DFT results

We ran r2SCAN with semicore states on an O atom (bonded to 2 Ga and 1 Zn at 1.82 to 1.94 Å) in gallium zinc oxide (amorphous, 1 Ga per 2 Zn) (undefected host, quenched structure no. 1) (remark: such values missed their lab check; a learned potential made the glass; the sign means little, as η is near 1) and found that its ¹⁷O C_Q is 4.69 MHz.

We ran HSE06 on S at the N position in β-Si3N4 [P63/m] (N 2c site on the threefold axis, +1 charge state) (remark: its small supercell probably lowers the symmetry) and found that its on-site spring constant k_min of sulfur in the most compliant direction is 6.4 eV/Å², its on-site IFC of S (intermediate axis) is 30.2 eV/Å² and its S self-force constant along the stiffest principal axis is 30.2 eV/Å².

We ran r2SCAN+rVV10 on the removal of one surface atom as Ir(g) on iridium (111) surface, bare before adsorption, with 1.3 × 10¹⁴ N atoms/cm² adsorbed (0.76 nm² surface cell) (remark: not checked against measurements; an upper bound) and found that its removal energy at the easiest site found, with any ligands taken from the surface is 9.43 eV.

When interstitial Ge in diamond-cubic Ge [Fd-3m] (net spin 0 μB at charge +2 and 1 μB at charge +1) is calculated with HISS (remark: one charge is never the lowest (negative U); from an extrapolated curve; such values missed their lab check), the E(q = +1, Req of q = +2) − E(q = +1, Req of q = +1) is 0.62 eV.

When a surface O atom (bonded to Zr, and to Si of the adsorbate; accepting an H bond from O; 0.4 Å above the adsorbate-free surface's top heavy atom) beside the adsorbed product of the step O-H* + SiCl4 → O-SiCl3* + HCl on hydroxylated monoclinic ZrO2(-111) surface (4.5 bridging OH/nm²) (surface coverage 0.75 nm⁻²) is calculated with r2SCAN+rVV10 (remark: the product may have lower forms), the oxygen–zirconium bond length is 2.15 Å, the O–Si bond length to the adsorbate is 1.57 Å and the H-bond distance as acceptor, measured to the H on the donor O is 2.08 Å.

We ran rev-vdW-DF2 on the Langmuir–Hinshelwood step acac(a) + NH3(a) → Hacac(a) + NH2(a) over Ru(10-15) (Hacac: acetylacetone (enol), acac: acetylacetonate) (remark: this method missed its lab check) and found that its transition-state energy relative to the separately adsorbed reactants is 0.91 eV.

We ran r2SCAN on an O atom (bonded to 2 In and 2 Zn; 3.73 Å from the defect) at an O vacancy holding one H (charge -1; as H on metal; the missing O was bonded to 4 In; nearest metals In at 1.9 Å, In at 2.2 Å, In at 2.3 Å, In at 2.7 Å and Zn at 2.9 Å) in amorphous In-Zn oxide (In:Zn = 1:2) (remark: such values missed their lab check; a learned potential made the glass; it may ionize in a larger cell; metals trap two of the electrons, and in HSE06 such forms are almost never as stable as charge +1) and found that its ¹⁷O C_Q is 1.96 MHz and its electric field gradient asymmetry parameter is 0.41.

When an ordered monolayer of the silanetriol C12H28O3Si (O-H* + R-Si(OH)3 → O-Si(OH)2R* + H2O, R = dodecyl) on silanol-terminated alpha-quartz SiO2(0001) (9.7 OH nm⁻², all geminal) (3.25 molecules/nm², 2 per cell) is calculated with BEEF-vdW on rev-vdW-DF2 geometries (remark: this kind of calculation missed its lab check; such changes were mostly too negative; the silanes aren't cross-linked), the work function shift relative to the uncoated surface, from the vacuum potential step in the absence of band bending is 0.31 eV.

When an F atom (bonded to Si of the surface) of reacted SiF4 (split into F3Si (on Si) and F (on Si)) on clean Si(100)-p(2×2) with buckled dimers (surface coverage 0.85 nm⁻²) is calculated with PBEsol ΔSCF on r2SCAN+rVV10 geometries (remark: its lab check passed, but had no case like this; other products may be lower), the F 1s core-level binding energy (CLBE, from the surface's pre-adsorption vacuum level, aligned to one measured peak) is 690.43 eV.

We ran RPBE//rev-vdW-DF2 on the reaction Al(CH3CH(CH2)CH3)(iPr-amd)* → Al(iPr-amd)* + CH3CH(CH2)CH3* on Al/Co-terminated CoAl(110) (iPr-amd: N,N'-diisopropylacetamidinate) (remark: this method puts whole depositions too far uphill) and found that its reaction energy at infinite separation of the adsorbed species is -0.74 eV.

We ran ωB97M-V/SMD//B3LYP-D4 with 12 explicit outer waters and a learned potential's vibrations on the aqueous conversion of [MoO2(C6H5O)(OH)(H2O)2] (octahedral, singlet, ligand bound by 1 phenolic O) to [MoO2(C6H5O)(OH)(H2O)] (trigonal bipyramidal, singlet, ligand bound by 1 phenolic O) (balanced by liquid water; ligand, in any protonation state: phenolate) (remark: not checked against measurements; unsure by about 10 kJ/mol) and found that its standard Gibbs energy change (ΔG°, 25 °C) is 19.0 kJ mol⁻¹.

We ran ωB97M-V//ωB97X-D3(BJ) on the gas-phase dissociative ionization e⁻ + SiCl(NH2)3 → Si(NH2)3 + Cl⁺ + 2 e⁻ (remark: not checked against measurements) and found that its reaction threshold energy from thermochemistry at 0 K is 18.19 eV.

When a vacancy of Ga in zinc-blende GaP [F-43m] (charge -2, spin 1/2, about C3v symmetry) is calculated with DD-PBE0 on HSE06 geometries, the net unpaired spin on all gallium atoms combined is 0.09 electrons and the net unpaired spin on all phosphorus atoms combined is 0.91 electrons.

We ran scalar-relativistic r2SCAN on a neutral C atom interacting with a neutral Al atom in vacuum (lowest-energy state found, separate α and β spatial orbitals) and found that its expectation value of the S² operator with the atoms 0.07 Å apart is 0.75, its expectation value of the S² operator with the atoms 0.1 Å apart is 0.75, its expectation value of the S² operator with the atoms 0.125 Å apart is 0.75, its expectation value of the S² operator with the atoms 0.15 Å apart is 0.75, its expectation value of the S² operator with the atoms 0.2 Å apart is 0.75 and its expectation value of the S² operator with the atoms 0.25 Å apart is 0.76.

We ran r2SCAN + Kubo-Greenwood on PBEsol geometries on vacancies created by randomly removing Ru atoms in Ru2Al3 [I4/mmm] (c = 6.0/100 per lattice site, or 15% relative to Ru sites only, static ions, directional average) (remark: not checked against measurements) and found that its residual resistivity ρ0 is 117 μΩ-cm and its residual electrical resistivity normalized by defect concentration is 20 μΩ cm per % of sites.

We ran HSE06 on r2SCAN+rVV10 geometries on a freestanding (011)-oriented HfO2 thin film 8 cation layers thick, cut from the ferroelectric orthorhombic Pca2_1 phase (polar axis c, with 1 × (O²⁻ added on the positive face and O²⁻ taken off on the negative face) per 37 Å² cell) (remark: not checked against measurements; includes the effect of the field from its faces' net charge; it may have no barrier to the lower form; rough, as the bare film leaves this phase; only metastable) and found that its energy of the modified slab minus that of the bare slab, per pair of charges added to the faces is 2.081 eV.

We ran r2SCAN-D4//ωB97X-D3(BJ) on the polar dissociation of an isolated SiCl(OH)2 molecule to Si(OH)2⁺ and Cl⁻ by electron impact (remark: not checked against measurements) and found that its reaction threshold energy from thermochemistry at 0 K is 8.27 eV.

When an H atom (of a hydroxyl; nearest O at 0.967 and 2.48 Å; its O has Zn at 1.94 Å (which has 4 O), Zn at 2.08 Å (4 O), Zn at 2.12 Å (4 O)) at interstitial H (charge +1; as a hydroxyl; nearest metals Zn at 2.4 Å, Zn at 2.6 Å, Zn at 2.6 Å, Zn at 2.6 Å and Zn at 2.7 Å) in amorphous Ga-Zn oxide (Ga:Zn = 1:5) is calculated with LAK on r2SCAN geometries (remark: such values missed their lab check, which had only other elements; a learned potential made the glass), the ²H quadrupole coupling constant C_Q is 0.299 MHz and the electric field gradient asymmetry parameter is 0.04.

We ran r2SCAN on sulfur segregated at the Ir(111)∥TiN(001) coincidence interface (solute on an Ir site 0.8 Å from the interface, one per 1.02 nm², 16:11 cell match, 4.3° rotation, TiN strain 3.6% and 0.3%) (remark: not checked against measurements; an idealized interface, with no sites tried inside the TiN) and found that its energy of the segregated solute minus that of the solute on a substitutional site in bulk Ir is -1.34 eV.

When an In atom (bonded to 4 O; to 5 O without the defect; 2.42 Å from the defect) at an O vacancy (charge +2; the missing O was bonded to 1 In, 2 Ga and 1 Zn; nearest metals In at 2.4 Å, Ga at 2.5 Å, Zn at 2.5 Å, Ga at 2.7 Å and Ga at 3.3 Å) in amorphous InGaZnO4 with a low mass density of 5.53 g cm⁻³ is calculated with r2SCAN (remark: not checked against measurements; a learned potential made the glass; without the cell's charged background, about 0.2 eV higher per unit of positive charge; with the core hole its sign may differ), the In 1s binding energy shift without final-state effects, relative to the In average in the defect-free film is 0.37 eV and the ΔEB(In 1s, initial state) with respect to the same site in the defect-free cell is 0.50 eV.

When the Ru monomer on a monolayer of Au strained pseudomorphically to W(110) is calculated with RPBE (remark: not checked against measurements; the added element's arrangement is assumed), the activation energy for adatom hopping along the easiest direction is 0.393 eV and the E_exch, barrier for swapping with a top-layer atom is 0.300 eV.

When the gas-phase silylation RuCl2(CO)3 + SiH4 → Ru(SiH3)Cl(CO)3 + HCl is calculated with ωB97M-V//ωB97X-D3(BJ) (remark: not checked against measurements), the enthalpy of the singlet transition state relative to the separated reactants at 298 K is -1.5 kJ mol⁻¹.

We ran HSE06 ΔSCF on a Si atom (bonded to 4 Si at 2.35 to 2.36 Å; 8.8 Å into the Si from the interface) in a stack of model 3 of the SiO2/Si(001) interface (remark: atoms' shifts narrowly missed their lab check; one small model of the interface; the frozen core made Si's shifts 12% too large in test molecules) and found that its Si 2p BE shift (reference: mean Si⁰ peak position inside the Si layer) is -0.01 eV.

When Au at the Ga position in zinc-blende GaAs is calculated with DD-RSH-CAM (remark: may be too deep), the ZPL position for hole capture by a center of charge -2 is 0.85 eV, the relaxation energy for hole capture in charge state -2 is 0.13 eV, the average phonon energy ⟨ħω⟩ for hole trapping at a defect of charge -2 is 24 meV, the lower limit of the Huang-Rhys parameter for hole capture at q = -2 is 5.5, the ΔEb (classical, nonradiative hole capture, q = -2) is 0.95 eV and the Eem (radiative h⁺ capture, initial charge -2) is 0.71 eV.

We ran RPBE//rev-vdW-DF2 on splitting of Al(CH2CHCH2)(C2H5)2* into Al(CH2CHCH2)(C2H5)* + C2H5* on the mixed aluminum/rhodium-terminated RhAl(110) surface and found that its ETS − EIS, with the adsorbed reactant as initial state is 0.07 eV and its apparent activation barrier, referenced to the gas-phase reactant is -0.50 eV.

We ran LAK on r2SCAN geometries on an H atom (of a hydroxyl; nearest O at 0.981 and 2.05 Å; its O has Zn at 2.04 Å (which has 4 O), In at 2.21 Å (6 O), In at 2.27 Å (5 O)) at interstitial H (charge +1; as a hydroxyl; nearest metals Zn at 2.4 Å, Zn at 2.5 Å, In at 2.6 Å, In at 2.7 Å and In at 2.9 Å) in indium zinc oxide (amorphous, 2 In per 1 Zn) (remark: such values missed their lab check, which had only other elements; a learned potential made the glass) and found that its ²H quadrupole coupling constant C_Q is 0.248 MHz and its electric field gradient asymmetry parameter is 0.02.

We ran PBE0-D3(BJ)//ωB97X-D3(BJ) on gaseous Ti(NEtMe)⁻ (triplet, anion of: (ethylmethylamido)titanium) (remark: the singlet is spin-contaminated, so the true gap is probably about twice this) and found that its triplet-to-singlet electronic energy change is 0.45 eV.

We ran HSE06-D3(BJ)//r2SCAN+rVV10 on the reaction O-H* + HfCp2Me2 → O-Hf(C5H5)Me2* + CpH (HfCp2Me2 = bis(cyclopentadienyl)dimethylhafnium) on native oxide of molybdenum, modeled as amorphous MoO3 with 4.1 OH per nm² (1.46 nm² supercell) (remark: not checked against measurements; one patch of a glass that a learned potential made) and found that its reaction energy between isolated reactants and isolated products is -0.70 eV.

When substitutional Ta on the Al site at the 1/2⟨110⟩ edge dislocation in Al [Fm-3m] (dislocation with b = 1/2⟨110⟩ lying along ⟨112⟩ in the (111) slip plane, defect–image distance 9.8 Å along the line) is calculated with PBEsol (remark: the same calculation in r2SCAN missed its lab check; only the best place tried, as it's hardly bound or is repelled), the segregation energy to the dislocation, sign chosen so that positive means attraction is -0.04 eV.

When Ta substitution for Si at the (011) TB of C54 TiSi2 (Γ = 1/1.13 atoms/nm², orthorhombic axes labelled so that a < b < c) is calculated with r2SCAN (remark: not checked against measurements; the fracture surfaces are metastable), the Δ(2γ_int) per solute atom in the Rice-Wang model, solute at its most stable site on either fracture surface (negative = embrittling) is -0.67 eV, the areal change in separation energy caused by the solute, for the most favorable site on either fracture surface is -0.09 J m⁻² and the E_seg^FS (substitutional in bulk TiSi2 → lowest-energy site on either fracture surface, negative = bound) is -0.77 eV.

When an isolated pair of neutral Ca and La atoms (lowest electronic state found, positive if the La end is positive) is calculated with scalar-relativistic r2SCAN, the electric dipole moment at an internuclear distance of 2 Å is -0.03 D, the electric dipole moment at an internuclear distance of 2.2 Å is 1.22 D, the electric dipole moment at an internuclear distance of 2.4 Å is 2.41 D, the electric dipole moment at an internuclear distance of 2.6 Å is 1.19 D and the electric dipole moment at an internuclear distance of 2.8 Å is 2.28 D.

When Zr3Al [Pm-3m] (0.2 at.% excess Al) is calculated with PBEsol + dilute-defect thermodynamics (remark: the same calculation in r2SCAN missed its lab check on diffusion in compounds; a lower path may exist), the Q_eff for diffusion via divacancies at 300 °C, E_f + Em is 6.40 eV.